formula; symmetry; system; theory; remark; average electron effective mass [m_e]
monoclinic ordered Ga0.5In1.5O3; Pm, no. 6; under uniaxial strain of +1% in the [100] direction; optB88-vdW; -; 0.15
Mg3ZnSeTe3; R3m; -; AM05; -; 0.16
monoclinic MgCd3S2Se2; Cm, no. 8; (001)-plane biaxial strain: -3%; DFT-PBEsol; -; 0.12
Na2PdC2; P-3m1; -; rSCAN; -; 0.23
GaBNAs; P-6m2; -; DFT (LDA); -; 0.29
monoclinic GaAl3AsSb3; Cm, no. 8; (100)-plane biaxial strain: -1%; DFT (LDA); -; 0.07
monoclinic ordered GeS0.25Se1.75; C2, no. 5; (010)-plane biaxial strain: +1.5%; DFT-PBE; doubtful; 0.35
BiSb5Se2Te7; -; nanosheet; BLYP; -; 0.12
orthorhombic Pb3HfF10; Pmmm, no. 47; -; BLYP; -; 0.47
ZrPtS2Se2; -; sheet, +3% uniaxial strain in its plane, at right angles to a shortest lattice vector; DFT-PBE; -; 0.43
monoclinic ordered PbSe0.4Te0.6; C2/m, no. 12; (001)-plane biaxial strain: -1%; DFT (r2SCAN); -; 0.15
monoclinic ordered Sn0.5Ge0.5S; Pm, no. 6; -; DFT-PBEsol; -; 0.20